Calculated properties

crystal; space group; method; density of states within about 0.4 eV of the Fermi level [states/eV per atom]
Sn2ZrTiS8; P2/m, No. 10; PBE+D3(BJ); 0.158